DFT results

With r²SCAN, we obtain for Mo3Ge4Si2 (space group C222, orthorhombic) (on the lattice of Ta3Ge4Si2) a mean nearest-neighbour (NN) spacing of 2.608 Å and a mean distance between the molybdenum site and the 10 closest atoms of 2.757 Å.
With r²SCAN, we obtain for NbAlPb2O6 (space group P4/mmm, tetragonal) a cell parameter a of 3.954 Å, a cell parameter along the c axis of 7.825 Å, a crystallographic density Dx of 8.556 g/cc and a mean nearest-neighbour (NN) spacing of 2.087 Å.
With WC, we obtain for L12 CuAu3 (+1.2% shear strain between [110] and [001]) (remark: doubtful: the k-mesh, or the interpolation on it, may be too coarse) a DOS near EF (about ±0.2 eV) of 0.321 states/eV per atom and an average Fermi velocity of 8.377 10⁵ m/s.
With HSE, we obtain for Ga4Mg (space group I4/m, tetragonal) (remark: doubtful: it includes the strain energy of another functional's geometry) a ΔEf of 0.0 eV per atom.
With HSE, we obtain for HgF2 (space group Pnma) a crystallographic density Dx of 9.498 g/cc, a mean nearest-neighbour (NN) spacing of 2.266 Å, a cell parameter a of 5.881 Å, a b-axis length of 3.796 Å, a cell parameter along the c axis of 7.475 Å and a mean distance between the mercury site and the 7 closest atoms of 2.386 Å.
Calculations on SnLi2Se3 (space group Imm2, orthorhombic) with SG4 yield a ΔEf of -0.8 eV per atom.
With BLYP, we obtain for GaAu2Mn (space group Fm-3m, cubic) (-1.2% uniaxial strain along [110]) a magnetization M of 1.0 μB/atom.
With PET-OMAD-S (machine-learned potential), we obtain for AlIn4P5 (space group Imm2, orthorhombic) a polycrystalline transverse sound velocity of 2.704 km/s and a ΘD (elastic) of 310.4 K.
Calculations on Cd4MgTe5 (space group Imm2) with r²SCAN yield a ΔEf of -0.7 eV per atom.
Calculations on CsLi2Cl3 (space group Immm, orthorhombic) (on the lattice of Li2TlCl3) with HSE06+BSE yield a binding energy Eb of the lowest-energy direct exciton of 0.861 eV, a spectral position of the lowest-energy bright exciton of 6.148 eV and a refractive index at 589 nm including excitonic effects of 1.760.
With HSE, we obtain for Sr2AsBr (space group R-3m) a calculated energy gap of 2.1 eV.
With PBEsol+DMFT, we obtain for VTlBr6 (space group C2/m, monoclinic) a calculated energy gap of 0.0 eV.